Computed values

With DFT (PBEsol), we obtain for Ca3Al2In4 in C2/m an enthalpy of formation of -0.38 eV per atom.

Calculations on MoTaS2Se2 in P-6m2 with SCAN (remark: doubtful: it includes the strain energy of another functional's geometry) yield an enthalpy of formation of -0.92 eV per atom.

With SevenNet-0 (machine-learned potential), we obtain for Li3PuO4 in I4/mmm an enthalpy of formation of -2.51 eV per atom.

With r2SCAN meta-GGA, we obtain for RbAgRuCl6 in P312 an enthalpy of formation of -1.04 eV per atom.

Calculations on Hf2TaMoS8 in P3m1 with r2SCAN+rVV10 yield an enthalpy of formation of -1.39 eV per atom.

With PET-OMAD-S+D3(BJ) (machine-learned potential), we obtain for ordered HfSe1.25S0.75 in Pm (Pm ordering, 54% unlike pairs) an enthalpy of formation of -1.45 eV per atom.

Calculations on MgGeAl2In2S8 in Cm with MACE-MPA-0 (machine-learned potential) yield an enthalpy of formation of -0.76 eV per atom.

Calculations on ordered Cu5Al0.5In0.5 in P-62m with SCAN+rVV10 yield an enthalpy of formation of -0.07 eV per atom.

With OFR2, we obtain for NiZn2Al in P63/mmc an enthalpy of formation of -0.27 eV per atom.

Calculations on LaIr2Sn2 in I4/mmm with r2SCAN meta-GGA yield an enthalpy of formation of -0.58 eV per atom.

Calculations on Nb2Ga in I4/mmm with PET-MAD-S 1.6 (machine-learned potential) yield an enthalpy of formation of -0.21 eV per atom.

Calculations on HfNbCS in P-3m1 with HSE06 hybrid DFT (remark: doubtful: it includes the strain energy of another functional's geometry) yield an enthalpy of formation of -1.23 eV per atom.

Calculations on Au3Sn4 in R-3m with optB88-vdW yield an enthalpy of formation of -0.02 eV per atom.

Calculations on TaNb2N3 in R32 with DFT-LDA (remark: doubtful: it includes the strain energy of another functional's geometry) yield an enthalpy of formation of -1.57 eV per atom.

With MACE-MPA-0 (machine-learned potential), we obtain for Pt4PdNi in Cmmm an enthalpy of formation of 0.02 eV per atom.

Calculations on NaCaPbNbO6 in F-43m with DFT (PBEsol) yield an enthalpy of formation of -2.03 eV per atom.